DFT results

Task: estimate the HISS result for a regular arsenic-arsenic bond near the interface of Al2O3 with the arsenic-terminated (001) face of GaAs (1.0 Å into the GaAs from its upper (001) interface with Al2O3, arsenic-terminated (interface 1)) (remark: one site in one model; shallow levels aren't counted).
Answer: charge state stable throughout the band gap of GaAs 0.00 e